Simulation summary

| Compound | System | Functional | Remark | Activation barrier from the separately adsorbed reactants [eV] |
|---|---|---|---|---|
| the reaction cyclo[C(CHCH2)CHCHCHCHCH]* + O* → cyclo[C(CHCH)CHCHCHCHCH]* + OH* on Mo(321) | - | rev-vdW-DF2 | this method missed its lab check | 1.44 |
| reaction CHCHCHCHCHO* + O* → CHCHCCHCHO* + OH* on the Cu(111) surface | - | rev-vdW-DF2 | this method missed its lab check | 0.79 |
| reaction Ru(dmbd)(CO)3* + O* → Ru(CH3C(CH)C(CH2)CH3)(CO)3* + OH* on Ru(10-11) | dmbd: 2,3-dimethylbutadiene | r2SCAN+rVV10//rev-vdW-DF2 | the same calculation in rev-vdW-DF2 missed its lab check | 1.69 |
| reaction Ni(dmap)* + H* → Ni* + Hdmap* on Ni/Si-terminated NiSi(111) | Hdmap: 1-dimethylamino-2-propanol, dmap: 1-dimethylamino-2-propoxide | RPBE//rev-vdW-DF2 | the saddle is only one stage's, and another may be higher; a much lower path may exist; DFT didn't follow the whole path | 2.48 |
| Langmuir–Hinshelwood step WOCl4* + AlH2* → WOCl3* + AlH2Cl* on W(110) | - | r2SCAN+rVV10//rev-vdW-DF2 | the same calculation in rev-vdW-DF2 missed its lab check; close to its periodic image, so may depend on the cell's size; the barrier may be far too high, as the path may not begin at the reactant's lowest pose; only an estimate, as no saddle converged | 0.76 |
| reaction CCH2CHC* + O* → CCHCHC* + OH* on the Ir(111) surface | - | RPBE//rev-vdW-DF2 | - | 1.58 |
| the reaction AlH(CH3)2* + TaCl5* → AlH(CH3)2Cl* + TaCl4* on Al-terminated Al3Ta(110) | - | RPBE//rev-vdW-DF2 | - | 0.64 |
| step in which surface-bound Al(N(CH3)2)2 and IrCl(CO)3 react to leave Al(N(CH3)2)2Cl and Ir(CO)3 bound to the (110) face of IrAl terminated by aluminum and iridium | - | rev-vdW-DF2 | this method missed its lab check; a lower path, on which other bonds change too, may exist; only an estimate, as no saddle converged | 0.50 |
| reaction CH3N(CH2)CH2CH(CH3)O* + O* → CH3N(CH)CH2CH(CH3)O* + OH* on the Ni(111) surface | - | RPBE//rev-vdW-DF2 | - | 1.31 |
| the reaction Si3H8* + I* → SiH3SiH2SiH2* + HI* on Sc/Si-terminated ScSi(010) (axes c < a < b) | - | optB88-vdW//rev-vdW-DF2 | the same calculation in rev-vdW-DF2 missed its lab check; the program warned about an electronic state; only an estimate, as no saddle converged | 2.54 |
| SiH4* + Br* -> SiH3* + HBr* step on the Si-terminated tetragonal WSi2(112) slab | - | optB88-vdW//rev-vdW-DF2 | the same calculation in rev-vdW-DF2 missed its lab check | 1.43 |
| the reaction CoCp(CO)2* + O* → Co(cyclo[CCHCHCHCH])(CO)2* + OH* on Co(0001) | - | optB88-vdW//rev-vdW-DF2 | the same calculation in rev-vdW-DF2 missed its lab check | 1.33 |
| Al(CH3)2Cl(ads) + TiBr4(ads) → Al(CH3)2BrCl(ads) + TiBr3(ads) on Al-terminated γ-TiAl(110) | - | r2SCAN+rVV10//rev-vdW-DF2 | the same calculation in rev-vdW-DF2 missed its lab check; the energy of spin polarization is rev-vdW-DF2's; the program warned about an electronic state; close to its periodic image, so may depend on the cell's size; only an estimate, as no saddle converged; the slab's lower magnetic state isn't used; further bonds break past the saddle | 1.06 |
| the reaction RhCp(CO)2* + H* → Rh(CO)2* + CpH* on Rh(111) precovered with 5.1 H per nm² | 1.57 nm² cell | RPBE//rev-vdW-DF2 | only an estimate, as no saddle converged | 2.44 |
| elementary step AlH(CH3)2Br* + ScBr2* → AlH(CH3)Br* + Sc(CH3)Br2* on Al/Sc-terminated Al3Sc(111) | - | r2SCAN+rVV10//rev-vdW-DF2 | the same calculation in rev-vdW-DF2 missed its lab check; the saddle is only one stage's, and another may be higher; DFT didn't follow the whole path | 0.71 |
| reaction MoCl* + H* → Mo* + HCl* on Si-terminated hexagonal MoSi2(10-11) | - | optB88-vdW//rev-vdW-DF2 | the same calculation in rev-vdW-DF2 missed its lab check; the saddle is mainly another motion than the bond's breaking | 2.39 |